DFT results

Calculations on a substitutional bromine impurity on a host site 4.0 Å below the stepped (321) face of molybdenum with BEEF-vdW on rescaled rev-vdW-DF2 geometries (remark: the same calculation in rev-vdW-DF2 missed its lab check on pure metals) yield a formation energy of substitutional Br on the Mo site relative to HBr(g) − 1/2 H2(g) and Mo(s) of 3.89 eV. With r2SCAN meta-GGA, we obtain for silicon in place of an tungsten atom in amorphous WSi2 (sample mean, one value per site) (remark: not checked against measurements; a learned potential made the glass; the glass settled further at some sites) an energy of substitution with Si and W chemical potentials taken from the bulk elements of 1.73 eV.